DFT results

* trigonal PbBrI (space group P3m1, trigonal), 2D slab, 1 layer: WC calculated band gap 2.7 eV
* rhombohedral ReRu (space group R-3m, rhombohedral): RPBE (remark: doubtful: it includes the strain energy of another functional's geometry) formation energy 0.1 eV/atom
* gallium phosphide, (10-10)-oriented film, about 10 Å thick, with Sb for the outermost P: PBEsol (remark: doubtful) density of states within about 0.2 eV of the Fermi level 0.136 states/eV per atom
* CaF2 (space group Fm-3m), (111) surface, 15.6 Å film: PBEsol ionization energy 8.1 eV; vs observed: CaF2 (Fm-3m): ionisation energy 11.96 eV (printed as work function, Fermi energy plus half the gap)
* trigonal ordered Si$_{0.5}$Sn$_{0.5}$ (space group P3m1, trigonal): LDA (remark: doubtful: it includes the strain energy of another functional's geometry) formation energy 0.2 eV/atom
* trigonal ordered Sn$_{0.25}$Si$_{0.75}$ (space group P3m1, trigonal), (11-20) surface, 8.1 Å film, hydrogen-capped: PBE ionization energy 4.8 eV
* monoclinic TiAu$_4$ (space group C2/m, monoclinic): AM05 (remark: doubtful) density of states within about 0.4 eV of the Fermi level 0.481 states/eV per atom
* monoclinic Zn$_2$SnSiN$_4$ (space group Pc, monoclinic): PBE hole mass (harmonic mean over directions) 0.928 m_e
* ScCu2GaO4 (space group P-3m1), (11-20) surface, 6.2 Å film: r2SCAN+D3(BJ) surface energy 1.2 J/m2
* MgZnO2 (space group P-4m2), Ag substituting for Zn, 1 in 8: LDA substitution energy 4.1 eV
* orthorhombic NbMo$_3$Se$_8$ (space group Pmm2, orthorhombic): PBE+D3(BJ) formation energy -0.7 eV/atom
* rhombohedral ScSbSe$_2$Te (space group R3m, rhombohedral): r2SCAN (remark: doubtful) mean electron effective mass 0.53 m_e
* CdZnTe2 (space group P-4m2), neutral Cd-on-Te antisite, 32-atom cell: HSE06@PBE calculated widest gap near the Fermi level 0.678 eV, calculated gap between filled and empty levels 0.678 eV
* trigonal Ta$_3$Nb$_2$VN$_6$ (space group P321, trigonal): vdW-DF-cx (remark: doubtful: it includes the strain energy of another functional's geometry) formation energy -1.4 eV/atom
* Co6PdPtSi8 (space group R3): r2SCAN density of states within about 0.4 eV of the Fermi level 0.351 states/eV per atom
* L12 Cu$_3$Pt, (111) surface, 4.2 Å film: PBEsol (remark: doubtful: the k-mesh, or the interpolation on it, may be too coarse) work function 5.2 eV